Calculations on vacancy-mediated migration of Nb in ruthenium monoaluminide [Pm-3m, no. 221] (starting from Nb on Ru's site and a vacancy of Ru, whose lowest pair has Nb moved to Al's site, rich limits set by the pure elements or spontaneous vacancies, ignoring other compounds) with PBEsol on r²SCAN geometries (remark: the same calculation in r2SCAN missed its lab check; an upper bound; diffusion in real samples may be far faster) yield an activation energy of diffusion with equilibrium vacancies, Ru-rich of 4.01 eV and an activation energy of diffusion with equilibrium vacancies, Al-rich of 2.76 eV.
With optB86b-vdW, we obtain for the van der Waals bilayer of monolayer H-WTe2 on polar monolayer Ga2S3 in the α-In2Se3 structure (1×1 on 1×1 cells, the polar layer strained to fit, the polar layer's dipole away from H-WTe2, which lies on its sixfold side) (remark: not checked against measurements; rough, as the gap is nearly or fully closed) a VBM relative to the vacuum level above of -4.886 eV and an energy of the conduction band bottom with the top-side vacuum level set to zero of -4.764 eV.
Calculations on V_C near the interface of SiO2 on the 4H polytype of SiC, (1-100) face (2.1 Å into the 4H-SiC from interface 2, at a site bonded to 4 Si) with TASK (remark: one site in one model; the same calculation in HSE06 missed its lab check) yield a U_eff (q = -1) of 0.14 eV.
With RPBE//r²SCAN+rVV10, we obtain for the removal of one surface atom as NO(g) on initially bare cubic TaN(100) after substitution of 10.4 N per nm², each by 2 O (0.77 nm² cell) (remark: not checked against measurements; a rebuilt layer, which a real surface needn't reach; an upper bound; r2SCAN+rVV10's magnetism here may be an artefact; the slab may be too thin; the starting surface has a lower form) a removal energy of the most easily removed site found, with surface species providing any ligands of 7.84 eV.
Calculations on the decomposition of surface-bound N2O to surface-bound NO and N on Ru(0001) with 2.9 coadsorbed PF3 per nm² (1.02 nm² cell) with r²SCAN+rVV10//rev-vdW-DF2 (remark: not checked against measurements) yield a reaction energy with each species adsorbed separately of -2.18 eV.
Calculations on Al on Zr's site next to Si on Zr's site in monoclinic ZrO2 [P21/c] (charge -1, C1 symmetry, atom: the defect's Al, with 6 O as neighbours) with r²SCAN yield an on-site force constant along the stiffest axis (all other atoms fixed) of 17.5 eV/Å², an on-site force constant along the intermediate principal axis (all other atoms fixed) of 13.7 eV/Å² and a self-force constant along the softest principal axis with the rest of the lattice frozen of 11.6 eV/Å².
Calculations on the etch step PF3(g) → F (on 1 In) + PF2 (on 1 P) (PF3 breaking its P-F bond) on bare InP(110) (1.47 nm² cell) with r²SCAN+rVV10 (remark: not checked against measurements) yield an E_ads of the reactant prior to reaction (more negative = stronger binding) of -0.48 eV and an energy change from the separated reactants to the product of -0.23 eV.
Calculations on the δ-Ni2Si(100) slab in which one Si atom 0.6 Å below the Ni-terminated surface is replaced by Nb (axes b < a < c) with BEEF-vdW on rescaled rev-vdW-DF2 geometries (remark: the same calculation in rev-vdW-DF2 missed its lab check on pure metals; reference state: metastable, as a structure with a displaced host atom lies lower) yield a segregation energy E_seg with respect to the same type of site at a depth of 3.5 Å (negative if this site is favoured) of -0.07 eV.
Calculations on the etch step (*Ge)GeHCl2 → *GeH + GeCl2(g) (GeCl2 leaving) on H-covered Ge(111) with one adatom bound to each topmost Ge (1.25 nm² cell) with transition-state theory on HSE06-D3(BJ)//r²SCAN+rVV10 with a ωB97M-V cluster correction (remark: r2SCAN+rVV10 missed its lab check on barriers) yield a log₁₀[k(25 °C)/s⁻¹] for the barrier-crossing step of -16.7, a log₁₀[k(250 °C)/s⁻¹] for the barrier-crossing step of -4.0 and a log₁₀[k(600 °C)/s⁻¹] for the barrier-crossing step of 2.7.
With r²SCAN, we obtain for an O atom (bonded to 3 In; 2.64 Å from the defect) at an O vacancy holding two H (charge 0; as two H on metals; the missing O was bonded to 4 In; nearest metals In at 1.7 Å, In at 2.4 Å, In at 2.4 Å, In at 2.8 Å and Zn at 3.7 Å) in amorphous In-Zn-O with In:Zn = 2:1 (remark: not checked against measurements; a learned potential made the glass; includes a lasting rearrangement of the glass; with the core hole its sign may differ) an initial-state O 1s core-level shift (CLS) from the mean O binding energy in the defect-free film of -0.36 eV and an initial-state O 1s core-level shift (CLS) from the same atom's binding energy in the pristine structure of 0.47 eV.
Calculations on vanadium substituting for Hf in monoclinic hafnium(IV) oxide [P21/c, no. 14] (charge -2, spin 3/2, about C1 symmetry, nucleus: O with 3 Hf at 2.09 to 2.19 Å and 1 V at 2.20 Å, 2.2 Å from the atom with the most spin) with PBEsol on HSE06 geometries yield a ¹⁷O hyperfine coupling (Axx + Ayy + Azz)/3 of 2.03 MHz, a ¹⁷O dipolar hyperfine coupling T (A∥ = a_iso + 2T) of 0.49 MHz, a ¹⁷O quadrupole coupling constant of -1.01 MHz and a N↑ − N↓ in the atom's Voronoi cell of 0.035 electrons.
Calculations on CH3OH* dissociation to CH2OH* and H* on the Mo(110) surface with 2.3 preadsorbed EtCp ligands per nm² (1.75 nm² cell) with rev-vdW-DF2 yield a C-H bond length in the transition state (breaking bond) of 1.45 Å, a magnitude of the imaginary frequency at the transition state in the rigid-slab approximation of 1080 cm^-1, a net adsorbate charge at the transition state from Bader analysis of -0.45 e and a ZPE correction to Ea,fwd of -0.18 eV.